Computed values

Within r2SCAN+rVV10//rev-vdW-DF2, the reaction cyclo[C(CH2CH3)CH(O)CHCHCHCH]* → cyclo[C(CH2CH2)CH(O)CHCHCHCH]* + H* on Ru(10-11) (remark: not checked against measurements) is found to have a ΔE of reaction with adsorbates at infinite separation of -0.49 eV.

the surface reaction CH₂CH₂OH_ads → CH₂CHOH_ads + H_ads on single-crystal Cu(111) was studied in r2SCAN+rVV10//rev-vdW-DF2 (remark: not checked against measurements), where its ΔE of reaction with adsorbates at infinite separation equals 0.06 eV.

The reaction Hf(NEtMe)4 → Hf(NEtMe)3* + NEtMe* (dissociative adsorption) on bare α-quartz SiO2(0001), closed by siloxane bridges (1.44 nm² cell) was studied in ωB97M-V//r2SCAN+rVV10 (remark: not checked against measurements; may be largely strain), where its E_rxn (product vs. separated reactants) equals 2.18 eV.

The reaction Mo(CO)6 → Mo(CO)5* + CO* at a full inhibitor layer of 1,2,4-triazole (bound by triazole → C2H3N3*; 2.6 per nm²) on bare Mo(110) (1.54 nm² cell) was studied in r2SCAN+rVV10 (remark: not checked against measurements; other bonds change too; the inhibitors move aside, over an unknown barrier), where its reaction energy to the adsorbed products, relative to the separated reactants equals -2.25 eV.

Within rev-vdW-DF2, the reaction SiC* → C* + Si* on Ir(111) (remark: not checked against measurements) is found to have a ΔE of reaction with adsorbates at infinite separation of -0.57 eV.

the reaction cyclo[C(CH2)CHCHCHCH]* → cyclo[C(CH)CHCHCHCH]* + H* on Rh(111) was studied in rev-vdW-DF2 (remark: not checked against measurements), where its ΔE of reaction with adsorbates at infinite separation equals 0.47 eV.

Within optB88-vdW//r2SCAN+rVV10, the reaction HBpin → B(pin)* + H* (HBpin = pinacolborane) on a-Al₂O₃ slab with 7.2 surface OH per nm² (1.11 nm² supercell) (remark: not checked against measurements; one patch of a glass that a learned potential made; the product is barely a minimum; the slab has a lower form) is found to have a reaction energy to the adsorbed products, relative to the separated reactants of -0.61 eV.

Within r2SCAN+rVV10//rev-vdW-DF2, *CHOH → *CH + *OH on the Si-terminated (112) facet of tetragonal-phase WSi₂ (remark: not checked against measurements; the surface itself rearranges) is found to have a ΔE of reaction with adsorbates at infinite separation of -2.10 eV.

Within r2SCAN+rVV10//rev-vdW-DF2, the dissociation of adsorbed CCHCHCHC to adsorbed CHCHCHC and C on the Al termination of γ-TiAl(110) (remark: not checked against measurements; the slab's lower magnetic state isn't used) is found to have a ΔE of reaction with adsorbates at infinite separation of 0.09 eV.

CH₂CH(ads) → CH₂C(ads) + H(ads) on Si-terminated CoSi₂(111) was studied in r2SCAN+rVV10//rev-vdW-DF2 (remark: not checked against measurements), where its ΔE of reaction with adsorbates at infinite separation equals 0.79 eV.

Within RPBE//r2SCAN+rVV10, the reaction RuCpEt(CO)2 → Ru(C5H5)(CO)2* + Et* (RuCpEt(CO)2 = dicarbonyl(cyclopentadienyl)(ethyl)ruthenium) on bare C54-phase TiSi₂(001) (1.57 nm² supercell) (remark: not checked against measurements; other bonds change too; the slab has a lower form) is found to have a reaction energy from the separated reactants to the adsorbed products, with the surface annealed of -0.90 eV.

Within rev-vdW-DF2, the surface reaction CH₂NH_ads → CH₂_ads + NH_ads at the Al/Ir-terminated (110) surface of IrAl (remark: not checked against measurements) is found to have a ΔE of reaction with adsorbates at infinite separation of 0.13 eV.